Calculated properties

According to GGA-PBEsol, the band of the bend of SiH bonded to three Si (18 modes per cell) on Si(111), with one H on each top Si atom (1.2 nm² cell) has an ω_harm (intensity-weighted mean) of 589 cm^-1.

At the GGA-PBEsol level, the band of the rock of SiH2 bonded to I and O (mixed with the twist of SiH2 bonded to I and O; skeletal bend at SiH2 bonded to I and O; one mode per cell) at the reacting site after the step O-H* + SiH2I2 → O-SiH2I* + HI on alpha-cristobalite SiO2 (101) surface carrying 4.9 × 10¹⁴ single silanols/cm² (1.6 nm² cell) (remark: such values missed their lab check in r2SCAN+rVV10; the product may have lower forms) shows a harmonic vibrational frequency of 547 cm^-1.